DFT results

A defect pair of a substitutional Ta impurity at the Sn site and a substitutional Al impurity at the Sn site in rutile SnO₂ (charge +1, spin 1/2, about Cs symmetry, nucleus: Ta with 6 O at 1.92 to 2.06 Å, part of the defect, 4.7 Å from the atom with the most spin) was studied in DD-PBE0 on HSE06 geometries (remark: transition-metal guests' couplings missed their lab check; the PAW potential made test molecules' isotropic parts too large; the isotropic part lacks core polarization), where its isotropic ¹⁸¹Ta hyperfine coupling a equals -0.39 MHz. A defect pair of interstitial N and a substitutional Ta impurity at the Hf site in monoclinic HfO₂ in P2₁/c, #14 (charge -3, spin 1/2, about C1 symmetry, nucleus: Ta with 6 O at 1.98 to 2.33 Å and 1 N at 2.10 Å, part of the defect and with the most spin) was studied in HSE06 (remark: transition-metal guests' couplings missed their lab check; much of the isotropic part may be the PAW potential's error; the PAW potential made test molecules' isotropic parts too large; the orbital term is left out, and may be large; the isotropic part lacks core polarization; in a test radical the isotropic part was over 25% off the all-electron value), where its isotropic ¹⁸¹Ta hyperfine coupling a equals -330 MHz. Within PBEsol on HSE06 geometries, a defect pair of a substitutional Ta impurity at the Hf site and a substitutional C impurity at the O site in Hf1 O4 Zr1 in Pc, #7 (polar orthorhombic phase, Hf and Zr in alternate (001) planes, charge 0, spin 1/2, on the O site with 2 Hf and 1 Zr at a mean 2.11 Å, about C1 symmetry, nucleus: Ta with 1 C at 1.97 Å and 6 O at 2.04 to 2.26 Å, part of the defect, 1.97 Å from the atom with the most spin) (remark: transition-metal guests' couplings missed their lab check; this charge is never the stable one; much of the isotropic part may be the PAW potential's error; the PAW potential made test molecules' isotropic parts too large; the orbital term is left out, and may be large; the isotropic part lacks core polarization) is found to have an isotropic ¹⁸¹Ta hyperfine coupling a of -59.3 MHz.